Crystal	Symmetry	Case	Theory	Remark	Thermopower at 600 K for a doping level of 1e+18 cm⁻³ [μV/K]	Thermopower at 600 K for a doping level of 1e+19 cm⁻³ [μV/K]	Thermopower at 600 K for a doping level of 1e+20 cm⁻³ [μV/K]	Thermopower at 600 K for a doping level of 1e+21 cm⁻³ [μV/K]
As4HgMgSi2	#82	mobile holes (h⁺)	r2SCAN with spin–orbit coupling	The undoped crystal's own electrons and holes change the coefficient by 10 μV/K or more up to 10¹⁸ per cm³ at 900 K, and the second set's often at heavier doping and lower temperature too. Those values hang on the gap, and on giving electrons and holes the same relaxation time. r2SCAN usually makes a gap too narrow. HSE06 gives these bands a gap of 1.46 eV	645	450	272	127